Computed values

- monoclinic V8TaSn2GdO28 in Pc: r2SCAN mass per unit volume 3.46 g/cm3, ΔE vs. competing phases 10 meV atom⁻¹, cohesion energy 5.94 eV/atom
- orthorhombic CrAlZnO4 in Imma: r2SCAN+U mass per unit volume 5.01 g/cm3
- monoclinic In5Rh6Na in C2/m: r2SCAN mass per unit volume 10.28 g/cm3, ΔE vs. competing phases -7 meV atom⁻¹, cohesion energy 4.23 eV/atom, density of states at the Fermi level 0.24 per eV per atom
- tetragonal AlNiPt2 in I4/mmm: r2SCAN+rVV10 mass per unit volume 14.63 g/cm3, ΔE vs. competing phases 27 meV atom⁻¹, cohesion energy 5.90 eV/atom, density of states at the Fermi level 0.64 per eV per atom
- hexagonal Al3Pd2Y in P6/mmm: r2SCAN mass per unit volume 6.08 g/cm3, ΔE vs. competing phases -36 meV atom⁻¹, cohesion energy 4.76 eV/atom, density of states at the Fermi level 0.37 per eV per atom
- tetragonal NiSr2NaCl3 in P4/mmm: r2SCAN+rVV10 mass per unit volume 3.09 g/cm3, ΔE vs. competing phases 337 meV atom⁻¹, cohesion energy 3.52 eV/atom
- MnRu3Ga4 in R-3m: r2SCAN mass per unit volume 9.72 g/cm3, ΔE vs. competing phases 26 meV atom⁻¹, cohesion energy 4.55 eV/atom, density of states at the Fermi level 0.29 per eV per atom
- trigonal Ca3SrSe4 in P-3m1: r2SCAN+rVV10 mass per unit volume 3.99 g/cm3, ΔE vs. competing phases 92 meV atom⁻¹, cohesion energy 4.68 eV/atom
- Na3LaMo4O12 in Im-3: r2SCAN mass per unit volume 5.56 g/cm3, ΔE vs. competing phases 20 meV atom⁻¹, cohesion energy 5.55 eV/atom, density of states at the Fermi level 0.12 per eV per atom
- cubic VO in Fm-3m: r2SCAN mass per unit volume 5.60 g/cm3, cohesion energy 5.96 eV/atom [observed: density = 5.758 g/cm³ (rock-salt, 287 K), cohesive energy = 1195 kJ/mol, or 6.193 eV per atom (heats of formation)]
- monoclinic In8Lu9CsSe18 in C2/m: r2SCAN mass per unit volume 6.68 g/cm3, ΔE vs. competing phases 50 meV atom⁻¹, cohesion energy 4.39 eV/atom
- orthorhombic NbThC2 in Pnma: PBEsol mass per unit volume 9.89 g/cm3, ΔE vs. competing phases 10 meV atom⁻¹, density of states at the Fermi level 0.32 per eV per atom
- tetragonal Co4La3Si2B2Br in I-4m2, NM calculation: r2SCAN mass per unit volume 6.23 g/cm3, cohesion energy 5.14 eV/atom, density of states at the Fermi level 0.55 per eV per atom
- monoclinic Nb2ZrO7 in C2/c: r2SCAN mass per unit volume 5.21 g/cm3, ΔE vs. competing phases 18 meV atom⁻¹, cohesion energy 6.97 eV/atom
- monoclinic HfSm2N3 in P21/m: r2SCAN mass per unit volume 10.11 g/cm3, ΔE vs. competing phases -1 meV atom⁻¹, density of states at the Fermi level 0.17 per eV per atom
- Sc2Hf5Nb3C10 in P21/m: r2SCAN mass per unit volume 9.51 g/cm3, ΔE vs. competing phases -3 meV atom⁻¹, cohesion energy 7.68 eV/atom, density of states at the Fermi level 0.15 per eV per atom